Relaxed structures from a DFT study of these cases:
- P on Si's site with added H near the interface of nitrided SiO2 on 4H-SiC(11-20)
- P on Si's site near the interface of nitrided SiO2 on 4H-SiC(11-20)

They can include metastable forms and reference structures, such as a clean host or a free molecule. Learned potentials proposed many of the starting structures, and made any amorphous part.

A periodic cell (C68H4N12O60PSi106, net moment 1 μB), relaxed in r2SCAN:
251
Lattice="10.6618 0 0 0 10.0772 0 0.2082 1.0451 27.3764" pbc="T T T"
Si 2.632 0.17 0.604
C 2.72 2.131 0.566
Si 0.945 2.881 0.641
Si 8.013 0.4 0.732
Si 9.948 5.386 0.686
Si 6.194 7.816 0.717
C 6.3 9.689 0.706
Si 6.264 2.853 0.787
Si 4.585 5.287 0.782
Si 0.932 7.842 0.777
N 7.85 2.151 0.912
N 0.873 4.644 0.856
N 6.209 4.606 0.901
N 4.62 7.038 0.91
N 10.006 7.136 0.903
N 1.002 9.605 0.854
C 0.037 2.128 2.136
C 8.931 4.668 2.127
C 3.616 9.659 2.131
Si 0.072 0.239 2.177
Si 5.372 0.263 2.206
C 5.343 2.147 2.249
Si 3.579 2.745 2.208
Si 8.908 2.777 2.18
C 3.579 4.642 2.223
Si 1.816 5.273 2.208
Si 7.161 5.285 2.202
C 1.871 7.154 2.224
C 7.201 7.171 2.158
Si 3.642 7.754 2.214
Si 8.976 7.799 2.187
C 8.959 9.7 2.16
Si 2.716 0.216 3.715
Si 8.067 0.247 3.738
C 2.689 2.117 3.731
Si 0.914 2.752 3.727
Si 9.819 5.284 3.73
Si 6.296 7.8 3.739
C 0.935 9.687 3.744
C 6.283 9.691 3.733
C 8.059 2.151 3.754
Si 6.267 2.767 3.767
C 0.931 4.645 3.752
C 6.282 4.66 3.763
Si 4.492 5.275 3.766
C 4.515 7.175 3.771
C 9.828 7.184 3.755
Si 0.956 7.795 3.759
Si 0.055 0.241 5.287
Si 5.388 0.24 5.279
C 0.045 2.134 5.28
C 5.377 2.135 5.293
Si 3.596 2.751 5.28
Si 8.934 2.761 5.293
C 3.601 4.641 5.294
C 8.936 4.651 5.278
Si 1.824 5.275 5.288
Si 7.162 5.284 5.294
C 1.839 7.17 5.292
C 7.172 7.177 5.283
Si 3.616 7.799 5.295
Si 8.945 7.803 5.292
C 3.611 9.686 5.267
C 8.943 9.689 5.279
C 2.71 2.133 6.826
C 8.042 2.136 6.833
Si 0.936 2.757 6.819
Si 6.266 2.762 6.825
C 0.94 4.645 6.827
C 6.272 4.65 6.832
Si 4.494 5.279 6.827
Si 9.829 5.282 6.817
C 4.503 7.174 6.834
C 9.835 7.174 6.827
Si 0.95 7.799 6.822
Si 6.281 7.802 6.818
C 0.944 9.688 6.831
C 6.275 9.688 6.818
Si 2.722 10.314 6.815
Si 8.054 10.314 6.819
Si 5.377 10.327 8.345
C 5.375 2.14 8.361
C 10.71 2.136 8.364
Si 3.599 2.76 8.366
Si 8.934 2.758 8.367
C 3.604 4.649 8.366
C 8.938 4.647 8.361
Si 1.828 5.281 8.358
Si 7.166 5.281 8.36
C 1.834 7.172 8.356
C 7.172 7.172 8.361
Si 3.604 7.808 8.362
Si 8.943 7.804 8.357
C 3.608 9.691 8.358
C 8.944 9.687 8.358
Si 10.714 10.321 8.373
C 2.707 2.134 9.919
C 8.038 2.133 9.913
Si 0.928 2.754 9.903
Si 6.264 2.757 9.889
C 0.939 4.644 9.901
C 6.274 4.651 9.902
Si 4.499 5.283 9.892
Si 9.824 5.275 9.896
C 4.516 7.179 9.9
C 9.836 7.17 9.899
Si 0.965 7.8 9.891
Si 6.281 7.812 9.871
C 0.947 9.687 9.925
C 6.279 9.691 9.88
Si 2.725 10.307 9.902
Si 8.065 10.313 9.893
C 5.382 2.138 11.43
C 10.701 2.133 11.448
C 8.922 4.644 11.449
C 3.624 4.662 11.438
Si 1.835 5.268 11.425
Si 7.148 5.27 11.435
C 1.859 7.173 11.418
C 7.154 7.198 11.45
Si 3.628 7.818 11.417
Si 8.977 7.818 11.428
C 8.948 9.694 11.437
Si 5.383 10.319 11.393
Si 8.917 2.742 11.457
Si 3.591 2.762 11.456
C 3.612 9.697 11.456
Si 10.721 10.315 11.467
P 6.346 7.798 12.945
C 6.305 9.624 12.946
C 2.667 2.143 13.045
C 8.009 2.108 13.042
Si 0.89 2.722 13.012
Si 6.249 2.756 12.978
C 0.936 4.626 12.979
C 6.266 4.648 13.013
Si 4.492 5.277 12.99
Si 9.849 5.283 12.954
C 4.631 7.191 13.011
C 9.902 7.171 12.96
Si 1.016 7.796 12.968
Si 2.715 10.335 13.004
Si 8.093 10.279 12.999
C 0.959 9.682 13.082
N 2.064 7.102 14.216
N 7.287 7.165 14.213
N 10.573 2.011 14.333
N 5.233 2.126 14.263
N 3.505 4.628 14.312
Si 1.89 5.373 14.404
Si 7.229 5.365 14.448
Si 8.943 7.839 14.408
N 9.02 9.588 14.353
Si 5.347 10.441 14.373
Si 8.984 2.759 14.535
Si 3.648 2.868 14.467
C 8.986 4.673 14.538
Si 3.622 7.828 14.484
C 3.659 9.682 14.487
Si 10.613 10.336 14.567
H 3.15 10.03 15.396
O 6.368 10.095 15.569
O 0.905 5.195 15.718
O 9.573 7.11 15.741
H 8.404 2.276 15.808
O 6.454 4.98 15.807
Si 9.96 5.507 15.911
O 4.221 7.315 15.903
O 3.149 2.526 15.998
O 0.452 9.895 16.085
O 4.154 4.687 17.13
Si 5.735 5.06 17.237
Si 6.406 10.016 17.155
Si 3.337 3.323 17.416
O 9.532 5.059 17.406
Si 4.644 7.602 17.436
O 5.142 9.128 17.619
O 7.781 9.335 17.589
O 6.417 1.419 17.75
Si 0.535 9.979 17.72
O 5.838 6.569 17.794
O 0.382 1.452 18.12
O 1.901 3.578 18.081
O 6.416 3.997 18.234
O 1.962 9.456 18.277
O 3.413 7.345 18.446
O 4.227 2.505 18.506
O 10.085 9.144 18.57
Si 5.837 2.563 18.704
Si 0.94 2.665 19.014
Si 9.868 5.027 18.988
Si 8.531 9.28 19.014
O 0.429 6.05 19.31
Si 2.745 8.514 19.343
O 10.317 3.543 19.441
O 7.887 8.023 19.795
O 8.611 5.494 19.907
O 8.271 10.589 19.942
O 3.957 9.3 20.063
O 6.315 2.326 20.211
O 1.806 2.156 20.276
O 1.784 7.911 20.498
Si 0.657 6.789 20.74
Si 8.428 6.865 20.774
Si 7.212 1.205 20.963
O 9.897 7.406 21.229
Si 4.565 9.778 21.478
O 6.149 10.15 21.456
O 3.745 1.04 21.826
Si 2.348 1.831 21.75
O 1.034 5.71 21.893
O 7.46 6.628 22.034
O 8.059 1.966 22.117
O 1.177 0.965 22.472
O 4.306 8.588 22.54
O 2.647 3.163 22.626
O 9.687 4.114 22.642
O 7.006 4.221 22.937
Si 8.329 3.279 23.04
Si 0.183 5.156 23.163
Si 6.839 5.797 23.296
O 5.302 6.307 23.556
Si 4.941 7.884 23.847
O 10.177 6.368 23.969
O 6.395 8.531 24.058
Si 1.022 10.84 24.071
Si 2.318 3.392 24.196
O 1.211 4.55 24.243
O 10.132 10.719 24.434
O 1.912 9.587 24.525
O 8.587 2.789 24.568
O 7.692 5.984 24.669
O 1.643 2.061 24.817
O 8.887 8.261 25.05
O 7.559 10.525 25.013
O 3.604 3.742 25.09
Si 9.099 6.661 25.118
O 4.007 8.223 25.137
Si 8.895 1.334 25.196
Si 7.431 8.936 25.203
Si 2.849 9.173 25.776
Si 4.042 3.992 26.624
O 9.539 6.123 26.579
O 6.905 8.4 26.626
O 3.391 10.492 26.616
O 9.169 1.317 26.782
O 5.595 3.474 26.833
H 0.41 3.615 26.782
O 4.111 5.621 26.846
O 1.884 8.368 26.797
H 5.968 11.081 27.192

A periodic cell (C68H4N12O60PSi106, charge +2, net moment 1 μB), relaxed in r2SCAN:
251
Lattice="10.6618 0 0 0 10.0772 0 0.2082 1.0451 27.3764" pbc="T T T"
Si 2.637 0.177 0.578
C 2.724 2.136 0.555
Si 0.946 2.884 0.621
Si 8.02 0.408 0.712
Si 9.947 5.394 0.664
Si 6.2 7.824 0.697
C 6.304 9.697 0.698
Si 6.267 2.862 0.768
Si 4.586 5.296 0.763
Si 0.937 7.846 0.757
N 7.85 2.158 0.911
N 0.871 4.646 0.855
N 6.208 4.613 0.899
N 4.627 7.045 0.91
N 10.013 7.142 0.901
N 1.01 9.609 0.857
C 0.041 2.133 2.132
C 8.937 4.674 2.123
C 3.617 9.665 2.128
Si 0.076 0.246 2.163
Si 5.377 0.272 2.189
C 5.348 2.154 2.243
Si 3.576 2.75 2.187
Si 8.908 2.785 2.167
C 3.584 4.648 2.218
Si 1.815 5.28 2.193
Si 7.163 5.295 2.188
C 1.874 7.159 2.221
C 7.204 7.179 2.154
Si 3.646 7.761 2.197
Si 8.982 7.807 2.172
C 8.962 9.707 2.158
Si 2.723 0.224 3.704
Si 8.073 0.255 3.727
C 2.696 2.123 3.725
Si 0.912 2.757 3.714
C 0.937 4.648 3.75
Si 9.817 5.291 3.717
Si 0.96 7.799 3.75
Si 6.301 7.806 3.726
C 0.939 9.69 3.744
C 6.285 9.697 3.728
C 8.065 2.157 3.751
Si 6.265 2.774 3.756
C 6.288 4.667 3.76
Si 4.489 5.281 3.754
C 4.518 7.179 3.768
C 9.83 7.188 3.752
Si 0.064 0.244 5.282
Si 5.398 0.245 5.271
C 0.053 2.137 5.278
C 5.383 2.139 5.292
Si 3.594 2.756 5.272
Si 8.934 2.768 5.286
C 3.608 4.645 5.292
C 8.944 4.656 5.276
Si 1.822 5.278 5.283
Si 7.161 5.291 5.288
C 1.842 7.174 5.292
C 7.175 7.182 5.282
Si 3.623 7.803 5.288
Si 8.953 7.807 5.285
C 3.614 9.69 5.268
C 8.945 9.694 5.28
C 2.719 2.137 6.824
C 8.052 2.141 6.833
Si 0.937 2.762 6.819
Si 6.269 2.767 6.824
C 0.945 4.649 6.829
C 6.279 4.655 6.832
Si 4.494 5.282 6.827
Si 9.828 5.285 6.819
C 4.505 7.177 6.834
C 9.836 7.178 6.829
Si 0.953 7.802 6.824
Si 6.283 7.805 6.819
C 0.948 9.689 6.832
C 6.279 9.691 6.817
Si 2.725 10.322 6.816
Si 8.059 10.325 6.821
C 5.384 2.142 8.362
C 10.718 2.136 8.366
Si 3.603 2.764 8.369
Si 8.94 2.762 8.37
C 8.944 4.65 8.364
C 3.61 4.652 8.367
Si 1.829 5.281 8.365
Si 7.167 5.283 8.365
C 1.837 7.176 8.362
C 7.175 7.176 8.365
Si 3.613 7.805 8.365
Si 8.952 7.803 8.362
C 3.612 9.693 8.365
C 8.947 9.69 8.364
Si 0.064 10.321 8.377
Si 5.389 10.327 8.35
C 2.717 2.14 9.921
C 8.048 2.138 9.915
Si 0.935 2.758 9.911
Si 6.271 2.762 9.897
C 0.943 4.647 9.905
C 6.277 4.657 9.907
Si 4.499 5.282 9.9
Si 9.826 5.274 9.906
C 4.512 7.181 9.907
C 9.834 7.171 9.904
Si 0.96 7.799 9.901
Si 6.276 7.813 9.879
C 0.951 9.687 9.931
C 6.283 9.692 9.883
Si 2.725 10.322 9.914
Si 8.064 10.323 9.902
C 5.39 2.136 11.433
C 3.627 4.663 11.443
Si 1.837 5.267 11.439
Si 7.15 5.268 11.45
C 1.862 7.176 11.425
Si 3.636 7.811 11.44
Si 8.986 7.812 11.442
C 8.948 9.694 11.445
Si 5.394 10.316 11.406
C 10.709 2.134 11.45
Si 8.924 2.745 11.469
Si 3.596 2.763 11.469
C 8.925 4.647 11.455
C 7.153 7.203 11.459
C 3.615 9.698 11.464
Si 10.73 10.315 11.487
C 2.674 2.147 13.049
C 8.017 2.113 13.045
Si 0.896 2.725 13.025
Si 6.257 2.756 12.988
C 0.938 4.629 12.986
C 6.269 4.649 13.019
Si 4.493 5.274 13.006
Si 9.851 5.283 12.971
C 4.624 7.191 13.021
C 9.897 7.174 12.971
Si 1.014 7.797 12.984
P 6.33 7.796 12.96
C 6.304 9.624 12.955
Si 2.712 10.341 13.021
Si 8.094 10.293 13.016
C 0.959 9.682 13.088
N 2.064 7.103 14.218
N 7.284 7.171 14.21
N 10.575 2.011 14.332
N 5.236 2.118 14.257
N 3.506 4.627 14.316
Si 1.892 5.373 14.423
Si 8.943 7.841 14.434
N 9.019 9.587 14.351
Si 5.354 10.439 14.404
Si 3.653 2.867 14.488
C 8.988 4.676 14.546
Si 7.229 5.363 14.466
Si 3.618 7.83 14.512
C 3.658 9.686 14.494
Si 8.989 2.763 14.553
Si 10.615 10.337 14.588
H 3.154 10.038 15.406
O 6.381 10.082 15.577
O 0.904 5.196 15.723
H 8.403 2.27 15.816
O 6.449 4.978 15.81
O 9.572 7.108 15.752
Si 9.96 5.504 15.937
O 4.225 7.312 15.911
O 3.158 2.52 16.006
O 0.454 9.882 16.084
O 4.158 4.681 17.127
Si 6.415 10.011 17.175
Si 5.737 5.055 17.253
Si 3.341 3.319 17.437
O 9.525 5.048 17.415
Si 4.649 7.598 17.456
O 5.143 9.126 17.616
O 7.792 9.331 17.593
O 6.417 1.422 17.74
Si 0.541 9.969 17.733
O 5.848 6.567 17.793
O 0.385 1.446 18.104
O 1.897 3.572 18.076
O 6.424 3.99 18.238
O 1.971 9.445 18.268
O 4.234 2.502 18.517
O 3.414 7.335 18.451
O 10.092 9.13 18.572
Si 5.845 2.557 18.716
Si 0.939 2.654 19.013
Si 9.863 5.014 19.006
Si 8.539 9.267 19.024
O 0.423 6.04 19.312
Si 2.746 8.507 19.349
O 10.314 3.526 19.441
O 7.888 8.007 19.791
O 8.604 5.478 19.916
O 8.279 10.577 19.947
O 3.961 9.292 20.061
O 6.327 2.313 20.216
O 1.812 2.136 20.262
O 1.778 7.908 20.497
Si 0.656 6.782 20.742
Si 8.425 6.855 20.778
Si 7.22 1.19 20.972
O 9.895 7.394 21.234
Si 4.569 9.77 21.477
O 6.154 10.135 21.457
Si 2.354 1.821 21.738
O 3.751 1.033 21.826
O 1.04 5.702 21.892
O 7.456 6.623 22.039
O 8.063 1.949 22.13
O 1.181 0.959 22.464
O 4.302 8.583 22.542
O 2.645 3.159 22.61
O 9.687 4.108 22.638
O 7.005 4.208 22.942
Si 8.332 3.271 23.036
Si 0.186 5.145 23.155
Si 6.836 5.784 23.293
O 5.302 6.298 23.564
Si 4.946 7.876 23.838
O 10.185 6.357 23.97
O 6.398 8.531 24.056
Si 1.029 10.835 24.059
Si 2.317 3.383 24.176
O 1.206 4.535 24.244
O 10.144 10.709 24.441
O 1.913 9.577 24.521
O 8.595 2.788 24.571
O 7.688 5.978 24.672
O 1.661 2.048 24.814
O 7.567 10.523 25.034
O 3.605 3.742 25.076
Si 9.097 6.654 25.1
O 4.022 8.216 25.144
O 8.895 8.255 25.051
Si 8.906 1.333 25.186
Si 7.441 8.931 25.189
Si 2.86 9.165 25.755
Si 4.045 3.999 26.596
O 9.533 6.122 26.577
O 6.917 8.396 26.624
O 3.399 10.486 26.615
O 9.185 1.326 26.782
O 5.595 3.479 26.827
H 0.402 3.615 26.772
O 4.108 5.626 26.842
O 1.901 8.366 26.798
H 5.981 11.084 27.176

A periodic cell (C68H4N12O60PSi106, charge +3), relaxed in r2SCAN:
251
Lattice="10.6618 0 0 0 10.0772 0 0.2082 1.0451 27.3764" pbc="T T T"
C 2.715 2.141 0.548
Si 2.63 0.18 0.563
Si 0.935 2.885 0.607
Si 9.934 5.403 0.65
Si 8.015 0.413 0.701
Si 4.574 5.305 0.75
Si 6.193 7.829 0.686
Si 0.93 7.851 0.746
C 6.296 9.704 0.693
Si 6.256 2.868 0.756
N 7.838 2.163 0.91
N 0.857 4.647 0.856
N 6.195 4.618 0.9
N 4.62 7.051 0.909
N 10.006 7.148 0.899
N 1.005 9.613 0.856
C 0.032 2.137 2.129
C 8.93 4.679 2.121
C 3.608 9.671 2.124
Si 0.071 0.249 2.158
Si 5.372 0.276 2.184
C 5.34 2.158 2.241
Si 3.564 2.755 2.174
Si 8.897 2.791 2.159
C 3.576 4.651 2.215
Si 1.806 5.289 2.184
Si 7.153 5.304 2.18
C 1.865 7.164 2.218
C 7.197 7.185 2.152
Si 3.64 7.768 2.191
Si 8.976 7.814 2.166
C 8.954 9.713 2.155
Si 2.721 0.228 3.7
Si 8.07 0.26 3.724
C 2.692 2.126 3.722
Si 0.903 2.761 3.706
C 0.93 4.649 3.749
Si 4.48 5.288 3.747
Si 9.808 5.298 3.709
C 9.824 7.192 3.749
Si 0.958 7.804 3.748
Si 6.298 7.811 3.723
C 0.933 9.693 3.744
C 6.278 9.701 3.725
C 8.058 2.161 3.75
Si 6.255 2.78 3.751
C 6.282 4.67 3.759
C 4.512 7.183 3.765
Si 0.065 0.247 5.284
Si 5.397 0.248 5.272
C 0.051 2.139 5.277
C 5.38 2.142 5.292
Si 3.587 2.76 5.268
Si 8.928 2.773 5.283
C 3.607 4.647 5.292
C 8.943 4.659 5.275
Si 1.817 5.283 5.28
Si 7.155 5.297 5.284
C 1.838 7.176 5.291
C 7.171 7.185 5.28
Si 3.623 7.806 5.289
Si 8.954 7.812 5.286
C 3.61 9.693 5.266
C 8.941 9.697 5.279
C 2.72 2.138 6.825
C 8.053 2.143 6.834
Si 0.934 2.766 6.819
Si 6.266 2.771 6.824
C 0.946 4.65 6.83
C 6.28 4.657 6.833
Si 4.491 5.285 6.826
Si 9.826 5.29 6.818
C 4.505 7.178 6.834
C 9.835 7.179 6.828
Si 0.955 7.804 6.829
Si 6.285 7.808 6.823
C 0.947 9.69 6.834
C 6.278 9.693 6.817
Si 2.727 10.323 6.822
Si 8.061 10.328 6.826
C 5.388 2.143 8.363
C 10.722 2.136 8.368
Si 3.604 2.766 8.372
Si 8.94 2.765 8.373
C 3.614 4.653 8.368
C 8.948 4.651 8.365
Si 1.83 5.283 8.368
Si 7.168 5.285 8.368
C 1.84 7.176 8.363
C 7.177 7.177 8.366
Si 3.617 7.805 8.373
Si 8.956 7.804 8.369
C 3.614 9.693 8.366
C 8.95 9.69 8.365
Si 0.067 10.321 8.385
Si 5.392 10.328 8.358
C 2.723 2.14 9.923
C 8.054 2.137 9.916
Si 0.94 2.76 9.916
Si 6.276 2.764 9.902
C 0.949 4.647 9.907
C 6.283 4.657 9.908
Si 4.503 5.284 9.905
Si 9.831 5.275 9.911
C 4.516 7.181 9.909
C 9.839 7.171 9.906
Si 0.966 7.798 9.909
Si 6.281 7.813 9.888
C 0.955 9.687 9.933
C 6.287 9.692 9.885
Si 2.73 10.322 9.924
Si 8.068 10.323 9.911
C 5.397 2.135 11.434
C 3.634 4.663 11.445
Si 1.843 5.267 11.446
C 1.868 7.176 11.428
Si 3.643 7.81 11.45
C 8.954 9.692 11.448
Si 5.4 10.315 11.416
C 10.716 2.132 11.453
Si 8.931 2.746 11.475
Si 3.602 2.764 11.476
C 8.932 4.646 11.457
Si 7.156 5.268 11.456
C 7.159 7.202 11.462
Si 8.992 7.81 11.451
C 3.621 9.697 11.467
Si 10.736 10.314 11.497
C 8.025 2.112 13.045
Si 0.906 2.725 13.032
Si 6.265 2.756 12.994
C 0.945 4.628 12.988
C 6.276 4.649 13.021
Si 4.501 5.274 13.013
Si 9.857 5.282 12.979
C 4.63 7.191 13.025
C 9.903 7.174 12.974
Si 1.019 7.796 12.993
P 6.336 7.795 12.968
C 6.31 9.622 12.958
Si 2.718 10.341 13.031
Si 8.098 10.293 13.025
C 2.683 2.147 13.05
C 0.965 9.681 13.09
N 2.072 7.101 14.22
N 7.291 7.17 14.212
N 10.582 2.009 14.332
N 5.243 2.116 14.255
N 3.512 4.626 14.316
Si 1.899 5.373 14.431
Si 8.947 7.839 14.444
N 9.026 9.585 14.351
Si 5.362 10.437 14.414
Si 3.662 2.867 14.497
C 8.994 4.674 14.55
Si 7.235 5.362 14.475
Si 3.624 7.83 14.523
C 3.665 9.686 14.5
Si 8.997 2.764 14.559
Si 10.622 10.334 14.598
H 3.162 10.037 15.413
O 6.394 10.076 15.576
O 0.909 5.193 15.724
H 8.408 2.26 15.815
O 6.448 4.975 15.81
O 9.578 7.105 15.755
Si 9.966 5.502 15.948
O 4.236 7.307 15.913
O 3.164 2.516 16.007
O 0.461 9.874 16.084
O 4.162 4.675 17.125
Si 6.424 10.008 17.179
Si 5.74 5.05 17.26
Si 3.345 3.315 17.444
O 9.524 5.041 17.418
Si 4.656 7.595 17.462
O 5.149 9.124 17.611
O 7.801 9.329 17.591
O 6.421 1.422 17.733
Si 0.546 9.964 17.739
O 5.854 6.563 17.795
O 0.383 1.444 18.093
O 1.897 3.567 18.073
O 6.43 3.985 18.239
O 1.978 9.444 18.266
O 3.417 7.332 18.45
O 4.239 2.497 18.519
O 10.098 9.123 18.573
Si 5.85 2.552 18.718
Si 0.936 2.648 19.008
Si 9.862 5.007 19.012
Si 8.545 9.261 19.027
O 0.422 6.034 19.312
O 10.313 3.518 19.44
Si 2.749 8.503 19.35
O 7.888 8 19.786
O 8.602 5.47 19.919
O 8.283 10.57 19.949
O 3.965 9.287 20.059
O 6.333 2.306 20.216
O 1.811 2.122 20.252
O 1.778 7.905 20.494
Si 0.656 6.779 20.741
Si 8.425 6.85 20.777
Si 7.223 1.182 20.974
O 9.893 7.387 21.235
Si 4.57 9.768 21.475
O 6.156 10.129 21.461
Si 2.352 1.814 21.729
O 3.749 1.029 21.825
O 1.041 5.699 21.891
O 7.453 6.622 22.038
O 8.064 1.941 22.134
O 1.177 0.955 22.459
O 4.296 8.583 22.543
O 2.636 3.156 22.599
O 9.681 4.108 22.636
O 6.999 4.204 22.94
Si 8.328 3.269 23.031
Si 0.184 5.143 23.15
Si 6.83 5.779 23.286
O 5.298 6.295 23.566
Si 4.942 7.873 23.832
O 10.187 6.354 23.971
O 6.392 8.532 24.057
Si 1.025 10.831 24.051
Si 2.309 3.378 24.162
O 1.198 4.527 24.244
O 10.142 10.706 24.445
O 1.904 9.57 24.519
O 8.592 2.79 24.571
O 7.68 5.976 24.669
O 1.664 2.041 24.811
O 7.565 10.523 25.048
O 3.597 3.742 25.066
Si 9.09 6.651 25.087
O 4.023 8.211 25.147
O 8.893 8.254 25.053
Si 8.904 1.335 25.179
Si 7.439 8.93 25.183
Si 2.857 9.161 25.744
Si 4.035 4.004 26.579
O 9.519 6.121 26.574
O 6.916 8.393 26.624
O 3.394 10.483 26.613
O 9.186 1.336 26.781
O 5.584 3.485 26.822
H 0.387 3.62 26.762
O 4.093 5.63 26.838
O 1.901 8.364 26.799
H 5.977 11.088 27.167
